Computed values

- GaS (gallium monosulfide), sheet, with the lattice vectors of GaSe: rSCAN lowest ω_opt(Γ) (< 0 if imaginary) 72.35 1/cm
- CsPbBr2I in P4/mmm, -0.8% uniaxial strain parallel to [110]: GGA-PBEsol lowest ω_opt(Γ) (< 0 if imaginary) -30.73 1/cm
- PtAgCu4 in Cm: PET-OMat-S (machine-learned potential) lowest ω_opt(Γ) (< 0 if imaginary) 102.4 1/cm
- MnNbO4 in Cmmm: MACE-MPA-0 (machine-learned potential) (remark: not the ground state) lowest ω_opt(Γ) (< 0 if imaginary) -46.10 1/cm
- HfNbSi2O8 in I-4m2: MACE-MPA-0 (machine-learned potential) lowest ω_opt(Γ) (< 0 if imaginary) 144.4 1/cm
- LaLuCO in R3m, -1.5% uniaxial strain parallel to [0001]: GGA-PBEsol lowest ω_opt(Γ) (< 0 if imaginary) -174.7 1/cm
- hexagonal rhenium diboride in P6_3/mmc, uniaxial strain ∥ [1-100]: +2%, transverse dimensions constant: PET-OMat-S (machine-learned potential) lowest ω_opt(Γ) (< 0 if imaginary) 146.8 1/cm
- ZrTaCu2 in P4mm: PET-OMat-S (machine-learned potential) lowest ω_opt(Γ) (< 0 if imaginary) -48.38 1/cm
- NaO (disodium peroxide) in Immm: SevenNet-l3i5 (machine-learned potential) lowest ω_opt(Γ) (< 0 if imaginary) 154.6 1/cm
- SnGeSi6 in R3m, biaxially strained by +3.6% in the (0001) plane: r²SCAN lowest ω_opt(Γ) (< 0 if imaginary) 103.2 1/cm
- hexagonal boron nitride, biaxially strained by -2% in the (0001) plane: GFN1-xTB (tight binding) lowest ω_opt(Γ) (< 0 if imaginary) 17.28 1/cm
- In2Ga3Sb5 in R3m: SevenNet-l3i5 (machine-learned potential) lowest ω_opt(Γ) (< 0 if imaginary) 23.44 1/cm
- HgMg2SeTe2 in P3m1: PBE+D3(BJ) lowest ω_opt(Γ) (< 0 if imaginary) 14.37 1/cm
- CSiO4 in P321: LDA lowest ω_opt(Γ) (< 0 if imaginary) -174.0 1/cm
- VNbCP in P-6m2: PET-MAD-S 1.6 (machine-learned potential) lowest ω_opt(Γ) (< 0 if imaginary) 133.0 1/cm
- FeBr2 (iron dibromide), sheet, biaxially strained in plane by +3%: LDA lowest ω_opt(Γ) (< 0 if imaginary) 97.91 1/cm
- YAlO3 (yttrium monoaluminate) in R-3c, biaxially strained by +2.25% in the (0001) plane: GGA-PBEsol (remark: doubtful) lowest ω_opt(Γ) (< 0 if imaginary) 56.72 1/cm
- InGaAl4N6 in Cm: PET-OMAD-S+D3(BJ) (machine-learned potential) lowest ω_opt(Γ) (< 0 if imaginary) 101.8 1/cm
- Hg3Sb in Pmm2, on the lattice of Ag3Sb: PET-OMat-S (machine-learned potential) lowest ω_opt(Γ) (< 0 if imaginary) 34.99 1/cm
- Li2ScTaSe4 in P2/m: PET-OMAD-S (machine-learned potential) lowest ω_opt(Γ) (< 0 if imaginary) 75.40 1/cm
- Sn3P2S3 in P-62m: PET-OMat-S (machine-learned potential) lowest ω_opt(Γ) (< 0 if imaginary) -101.4 1/cm
- Sc2ZrHfO7 in Cmc2_1: SevenNet-0+D3(BJ) (machine-learned potential) lowest ω_opt(Γ) (< 0 if imaginary) -173.3 1/cm
- Ca4CBr4 in I4/mmm: PET-MAD-S 1.6+D3(BJ) (machine-learned potential) lowest ω_opt(Γ) (< 0 if imaginary) 61.94 1/cm
- ScInN2 in P4/mmm: r²SCAN+rVV10 lowest ω_opt(Γ) (< 0 if imaginary) 169.8 1/cm